Computed values

## copper aluminium ditelluride (CuAlTe<sub>2</sub>) (Pmc2<sub>1</sub>), H interstitial
r²SCAN, against HSE06's band edges results
defect's donor level, below the conduction-band bottom: 1.30 eV
defect's acceptor level, above the valence-band top: 0.40 eV
defect's deepest level, from the nearer band edge: 0.40 eV
formation energy of interstitial H⁺ at the valence-band top: 1.46 eV